According to rev-vdW-DF2, the band of the bend of OH bonded to Si (the higher in wavenumber of 2 such; 3 modes per cell) at the reacting site after the step O-H* + HfCl4 → O-HfCl3* + HCl on α-quartz SiO₂(0001) with 9.7 geminal silanols per nm² (computational cell 1.4 nm² in area) (remark: not checked against measurements; the product may have lower forms) has an infrared intensity (per cell, field normal to the surface) of 1.5 km/mol.

At the PBEsol level, the band of the Ga-O stretch of OH bonded to Ga and In (one mode per cell) at the reacting site after the step O-MoO2Cl* + H2O → O-MoO2(OH)* + HCl (earlier: MoO2Cl2 binds at O-H and loses Cl as HCl) on a-InGaZnO₄ (6.9 OH/nm²) (computational cell 1.2 nm² in area) (remark: not checked against measurements; one small patch, and a learned potential made the glass; the product may have lower forms; rough, from few k-points) shows an infrared intensity (per cell, summed over both in-plane directions) of 130 km/mol.